Simulation summary

hybrid DFT (HSE06) predicts that a (11-20) slab of RbLiSnF6 (P312) (8.1 Å film) has a surface energy of 0.66 J/m².
HSE03 gives a (100) slab of Cs2RhF4Cl2 (I4/mmm) (6.9 Å film) a largest spin moment on one atom of 0.687 μB.
DFT-LDA predicts that a (100) slab of KHI2 (I4/mcm) (3.9 Å film) has an electron affinity of 1.81 eV.
DFT (r2SCAN) predicts that Ti2MnSe6 (C2/m) has a density of states within about 0.4 eV of the Fermi level of 0.294 states/eV per atom, a spin polarisation near the Fermi level of 33.91 % and a largest spin moment on one atom of 3.311 μB.
MACE-MPA-0 (machine-learned potential) gives a (110) slab of La3Ag4Sn2Ge2 (C2/m) (6.5 Å film) a surface energy of 0.88 J/m².
OFR2 predicts that NiAs-type TiSe (P6_3/mmc) has a density of states within about 0.4 eV of the Fermi level of 0.699 states/eV per atom.
optB88-vdW gives iron incorporated on the iridium sublattice (site 1 of 3) in Ir5Al (Cmmm) (1 in 30) (remark: doubtful: it includes the strain energy of another functional's geometry) a substitution energy of 0.21 eV.
DFT (r2SCAN) gives neutral copper in an interstitial position in InAlP2 (Pmm2) (24-atom cell, from the pure elements) (remark: doubtful: it includes the strain energy of another functional's geometry) a formation energy of 1.97 eV.
DFT (PBEsol) gives the neutral indium vacancy in BaAg2InSe4 (I-42m) (32-atom cell) a density of states within about 0.4 eV of the Fermi level of 0.454 states/eV per atom.
DFT (PBEsol) predicts that Zr2V3Ru (P6_3/mmc) has a volume of 16.0 Å³ per atom.
DFT (r2SCAN) predicts that the neutral tin vacancy (next to 2 Ge and 2 Si) in Sn3Ge4Si5 (Cm) (24-atom cell) has a mean outward shift of the defect site's first shell of neighbours of -0.791 Å and a largest shift of a host atom of 2.650 Å.
DFT-LDA gives the (10-10) surface of kotulskite (PdTe) (P63/mmc) (7.2 Å film) a surface energy of 0.74 J/m².
DFT (PBEsol) gives a (110) slab of Ti4MoNi (P4/mmm) (4.4 Å film) a work function of 4.27 eV.
DFT (r2SCAN) predicts that V3WRh8 (C2/m) has a volume of 13.8 Å³ per atom.
hybrid DFT (HSE06) predicts that a (101) slab of Ag2HgI4 (I-42m) (22.6 Å film) has a mean distance to the nearest neighbour of 2.813 Å, a distance between the film's outermost nuclei of 22.20 Å and a shortest distance between two atoms of 2.755 Å.
r2SCAN+D3(BJ) predicts that vanadium incorporated on the hafnium sublattice (next to 4 S, 1 Se and 1 Te) in Hf5S6Se2Te2 (Cm) (1 in 10) (remark: doubtful: two programs disagree under rVV10) has a substitution energy of 2.39 eV.